Computed values

With DFT (r2SCAN), we obtain for Ba2SrIn2O6 [I4/mmm] an ε_inf of 4.14, an ε_ionic of 16.7, a real part of the refractive index of 2.03, an optical anisotropy Δn of 0.071, a reflectance R (hν < Eg) of 0.116 and an electronic polarisability of 22.3 Å³ per formula unit.

With DFT (r2SCAN), we obtain for rhombohedral indium tungsten oxide (In6WO12) [R-3, #148] an electron Fröhlich coupling constant of 1.45, an electron-polaron binding energy Eb of 88 meV, an electron-polaron mass m_pol of 0.36 m_e, a Fröhlich coupling constant α for holes of 8.69 and an effective LO phonon energy ħω_LO of 60 meV.

Calculations on Mn3V2O8 [Cmce] with hybrid DFT (HSE06) yield an ε_inf of 4.64, a real part of the refractive index of 2.15, an optical anisotropy Δn of 0.043, a reflectance R (hν < Eg) of 0.134 and an electronic polarisability of 20.2 Å³ per formula unit.

With r2SCAN+U, we obtain for monoclinic bismuth manganite [C2/c, #15] a vibrational free energy at 50 K of 55 meV per atom, a vibrational free energy at 100 K of 53 meV per atom, a vibrational free energy at 200 K of 41 meV per atom, a vibrational free energy at 298 K of 21 meV per atom, a vibrational free energy at 600 K of -80 meV per atom and a vibrational free energy at 1000 K of -269 meV per atom.